Task: estimate the GGA-PBEsol result for cubic SrPbTi2O6 in Fm-3m (ε_biax = +2% in the (001) plane).
Answer: energy relative to the unstrained cell 9.845 meV/atom and mean in-plane stress, positive in tension 6.669 GPa

Q: What does PET-OMAD-S (machine-learned potential) give for orthorhombic La2PtAlGe2 in Imm2?
A: The volume is 22.8 Å³ per atom.

Task: estimate the PET-OMat-S (machine-learned potential) result for tetragonal CoNiSi4 in P4/mmm.
Answer: volume 12.9 Å³ per atom

Task: estimate the MS2 result for orthorhombic GeSc2Se2Te2 in Imm2 (remark: doubtful: the gap is so narrow that the bands may be crossed or inverted).
Answer: theoretical band gap 0.13 eV